## amorphous In-Ga-Zn-O (In:Ga:Zn = 2:1:3), O atom (bonded to 2 In and 1 Zn; 2.86 Å from the defect) at interstitial H (charge -1; as H on metal; nearest metals In at 1.9 Å, In at 2.0 Å, In at 3.0 Å, Zn at 3.5 Å and Zn at 3.6 Å)
r2SCAN results
remark: such values missed their lab check; a learned potential made the glass; usually not the lowest form at this charge; includes a lasting rearrangement of the glass
quadrupole coupling C_Q of ¹⁷O: 4.46 MHz
field-gradient asymmetry η: 0.56

## reconstructed amorphous HfO2 with F, recoil ejection of HfF from the surface, collective outward-normal kick to HfF, 2 Hf-O and 3 Hf-F surface bonds, Hf 1.90 Å below the highest atom, 1.19 nm² cell, 0 K
RPBE on r2SCAN geometries results
remark: not checked against measurements; a learned potential made the glass
frozen-atom removal energy (to take neutral HfF far away with every atom frozen): 17.78 eV

## indium zinc oxide (amorphous, 1 In per 2 Zn), In atom (bonded to 5 O; 3.11 Å from the defect) at interstitial H (charge -1; as a hydroxyl; nearest metals Zn at 2.5 Å, In at 2.8 Å, Zn at 2.9 Å, Zn at 3.1 Å and In at 3.1 Å)
r2SCAN results
remark: not checked against measurements; a learned potential made the glass; it may ionize in a larger cell; metals trap two of the electrons, and in HSE06 such forms are almost never as stable as charge +1; without the cell's charged background, about 0.2 eV higher per unit of positive charge; with the core hole its sign may differ
initial-state In 1s binding-energy shift (relative to its element's mean in the defect-free film): -0.04 eV
initial-state In 1s binding-energy shift (relative to the same atom without the defect): -0.02 eV

## gallium vacancy in the vicinity of the interface between a pseudomorphic Al0.5Ga0.5N layer and GaN(0001), in Al0.5Ga0.5N, 1.0 Å from interface 2 (GaN (000-1), N face, against Al0.5Ga0.5N), 4 N neighbours
HSE06 results
remark: one site in one model; this method missed its lab check
transition level above valence band of Al0.5Ga0.5N (-1/-2): 2.09 eV
transition level below conduction band of Al0.5Ga0.5N (-1/-2): 2.06 eV
transition level above valence band of GaN (-2/-3): 2.08 eV
transition level below conduction band of GaN (-2/-3): 1.14 eV
transition level above valence band of Al0.5Ga0.5N (-2/-3): 2.44 eV
transition level below conduction band of Al0.5Ga0.5N (-2/-3): 1.71 eV

## MgO in Fm-3m, B on Mg's site next to Ga on Mg's site, charge +1, spin 1/2, about Cs symmetry, nucleus: Ga with 6 O at 1.96 to 2.13 Å, part of the defect, 3.47 Å from the atom with the most spin
HSE06 results
remark: this charge is never the stable one
quadrupole coupling eQVzz/h of ⁶⁹Ga: -9.52 MHz
field-gradient asymmetry η: 0.68
net spin on the atom (in its Voronoi cell): 0.000 electrons
net p spin on the atom (in its PAW sphere): -0.001 electrons

## α-cristobalite SiO2(101) with 4.9 × 10¹⁴ NH2 cm⁻², etch step (*O)SiF3 + Cl2(g) → *OCl + SiClF3(g) (Cl2 breaking the last Si-O back bond; once the site has reacted with 2 HF), 1.63 nm² slab model
HSE06-D3(BJ)//r2SCAN+rVV10 results
remark: the surface is metastable, as it has a lower form
lowest unoccupied level of the slab (after the step, with any gaseous product gone, relative to vacuum): -1.74 eV

## reaction Ti(N(CH3)2)2Cl2* → Ti(CH3NCH2)(N(CH3)2)Cl2* + H* on Al-terminated Al3Ti(110) precovered with 8.6 Cl per nm², lateral cell area: 1.4 nm²
r2SCAN+rVV10//rev-vdW-DF2 results
remark: the same calculation in rev-vdW-DF2 missed its lab check on clean surfaces' barriers; the surface itself rearranges; may include a further rebuilding of the surface; the layer is metastable; it binds differently on the clean surface
energy of the transition state less that on the clean surface, both relative to the gas: 1.34 eV

## clean Rh(111) surface, gain peak (mostly the umbrella of CH3 bonded to Al) in the infrared difference spectrum (after less before, reacting groups only, field normal to the surface, 20 cm-1 line width) of the step AlMe3 → AlMe2* + Me*, A_cell = 1.0 nm²
r2SCAN+rVV10 results
remark: such values missed their lab check in r2SCAN+rVV10; the product may have lower forms
harmonic wavenumber: 1192 cm-1

## hydroxylated α-Al2O3(0001), with 15.3 bridging OH per nm², band of the bend of OH bonded to three Al (the higher in wavenumber of 2 such; one mode per cell) at the reacting site after the step O-SiMe3* + Al2Me6 → O-Al2Me5* + SiMe4 (earlier: SiMe3(NMe2) binds at O-H and loses NMe2 as HNMe2), 1.4 nm² cell
r2SCAN+rVV10 results
remark: not checked against measurements; the product may have lower forms
infrared intensity (per cell, field normal to the surface): 26 km/mol

## indium gallium oxide (amorphous, 1 In per 5 Ga), O atom (bonded to 1 In and 3 Ga; to 1 In and 2 Ga without the defect; 3.96 Å from the defect) at interstitial H (charge -1; as H on metal; nearest metals Ga at 1.5 Å, Ga at 2.6 Å, Ga at 2.7 Å, In at 2.8 Å and Ga at 3.1 Å)
r2SCAN results
remark: such values missed their lab check; a learned potential made the glass; usually not the lowest form at this charge; includes a lasting rearrangement of the glass; the sign means little, as η is near 1
quadrupole coupling C_Q of ¹⁷O: 2.97 MHz
field-gradient asymmetry η: 1

## Ru(CH2CHCH2)2 + H2O → RuH(CH2CHCH2)2(OH) (gas phase, oxidative addition)
transition-state theory with Eckart tunneling on PW6B95-D3(BJ)//ωB97X-D3(BJ) results
remark: the same calculation in ωB97M-V missed its lab check on rates; may be far slower at low pressure
log10 of the rate constant in cm³ molecule⁻¹ s⁻¹ (100 °C, high-pressure limit): -19.5
log10 of the rate constant in cm³ molecule⁻¹ s⁻¹ (200 °C, high-pressure limit): -18.3
log10 of the rate constant in cm³ molecule⁻¹ s⁻¹ (300 °C, high-pressure limit): -17.5
log10 of the rate constant in cm³ molecule⁻¹ s⁻¹ (400 °C, high-pressure limit): -16.9

## hydroxylated m-ZrO2(-111) slab with 4.5 bridge-bonded OH per nm² of surface, Ta atom (in C12H29N3Ta; bonded to 3 N, and to 2 O of the surface) of the adsorbed product of the step O-H* + Ta(NtBu)(NEt2)3 → O-Ta(NtBu)(NEt2)2* + HNEt2, θ = 0.75 nm⁻²
PBEsol ΔSCF on r2SCAN+rVV10 geometries results
remark: not checked against measurements; the product may have lower forms; less sure for a transition metal in a compound
core-level Ta 4f7/2 binding-energy shift (relative to Ta bonded to 4 N in gaseous Ta(NtBu)(NEt2)3): 0.42 eV